Computed values

* Sc<sub>6</sub>ReO<sub>12</sub> (No. 148): r²SCAN closest Re–O contact distance 1.92 Å, closest Sc–O contact distance 2.04 Å
* Sr<sub>2</sub>GdMoO<sub>6</sub> (No. 14): r²SCAN+U closest Mo–O contact distance 1.92 Å, closest Gd–O contact distance 2.26 Å, closest Sr–O contact distance 2.52 Å
* CaAgF<sub>4</sub> (No. 140): r²SCAN closest Ag–F contact distance 2.10 Å, closest Ca–F contact distance 2.36 Å
* CdAlCl4 (P-1): r²SCAN+rVV10 closest Al–Cl contact distance 2.11 Å, d<sub>NN</sub>(Cd–Cd) 2.60 Å
* La6BO6N3 (Cmcm): r²SCAN closest B–N contact distance 1.47 Å, closest La–O contact distance 2.35 Å
* Ag3FeV2O8 (C2/c): r²SCAN+U closest V–O contact distance 1.69 Å, closest Fe–O contact distance 1.99 Å, closest Ag–O contact distance 2.30 Å
* Sr3RhTi2O9 (P-3m1): r²SCAN closest Ti–O contact distance 1.94 Å, closest Rh–O contact distance 1.97 Å, closest Sr–O contact distance 2.76 Å
* K<sub>2</sub>PbBe<sub>2</sub>F<sub>8</sub> (No. 166): r²SCAN closest Be–F contact distance 1.54 Å, closest Pb–F contact distance 2.55 Å, closest K–F contact distance 2.57 Å
* Cs2AgTaS4 (Fddd): r²SCAN+rVV10 closest Ta–S contact distance 2.29 Å, closest Ag–S contact distance 2.54 Å, closest Cs–S contact distance 3.53 Å
* Sr<sub>3</sub>Si<sub>2</sub>As<sub>4</sub> (No. 15): r²SCAN+rVV10 closest Si–As contact distance 2.33 Å, closest Sr–As contact distance 3.10 Å
* RbNa<sub>7</sub>Co<sub>2</sub>O<sub>6</sub> (No. 12): r²SCAN+U closest Co–O contact distance 1.83 Å, closest Na–O contact distance 2.23 Å, closest Rb–Na contact distance 3.11 Å
* SrY2O4 (Fd-3m): r²SCAN closest Y–O contact distance 2.29 Å, closest Sr–O contact distance 2.40 Å